DFT results

Crystal	Space group	Theory	Energy of formation [eV per atom]	lab value
tetragonal Ti4ZnAl5	P4/m	DFT (r2SCAN)	-0.43	-
Cu4MnTe4	P-3m1	DFT (r2SCAN)	-0.14	-
orthorhombic YIrAl	Pnma	DFT (r2SCAN)	-1.02	-
orthorhombic UCu4Si2	Pnnm	DFT (r2SCAN)	-0.24	-
tetragonal TlSe	-	DFT (r2SCAN)	-0.38	formation enthalpy -61.3 kJ/mol (298 K)
orthorhombic Sr3Ag4Zn4	Immm	DFT (r2SCAN)	-0.24	-
monoclinic Er3Zn7Ga4	C2/m	DFT (r2SCAN)	-0.48	-
cubic CdSc2O4	Fd-3m	DFT (r2SCAN)	-3.11	-